First-principles data

[DD-PBE0 on HSE06 geometries] InGaZnO4 in P2/m, P on O's site, Ga and Zn ordered in rows, charge 0, spin 1/2, on the O site with 2 Ga and 2 Zn at a mean 2.03 Å, about Cs symmetry, nucleus: Ga with 3 O at 1.84 to 1.90 Å and 1 P at 2.21 Å, 2.21 Å from the atom with the most spin, mean of 2 alike (remark: this charge is never the stable one; the isotropic part lacks core polarization): isotropic hf interaction constant a of ⁶⁹Ga = -69.9 MHz, dipolar hyperfine coupling T(⁶⁹Ga) (A∥ = A_iso + 2T) = -1.85 MHz
[PBEsol] hydroxylated α-cristobalite SiO₂(101) (single silanols, 4.9 OH/nm²), band of the O-H stretch of weakly hydrogen-bonded OH bonded to Si (4 modes per cell) at the reacting site before the step O-H* + MoOCl4 → O-MoOCl3* + HCl, computational cell 1.6 nm² in area: mean bond distance of the stretching bonds = 0.985 angstrom